Within TASK, BeGe2O5 (space group No. 58) is found to have a theoretical TASK band gap indirectness (E_dir − E_g) of 0.02 eV.
Within TASK, W2Sn3O9 (space group No. 176) is found to have a theoretical TASK band gap indirectness (E_dir − E_g) of 0.03 eV.
AlNa3F6 (space group No. 146) was studied in TASK, where its theoretical TASK band gap indirectness (E_dir − E_g) equals 0.02 eV.
SnGeO3 (space group No. 148) was studied in TASK, where its theoretical TASK band gap indirectness (E_dir − E_g) equals 0.49 eV.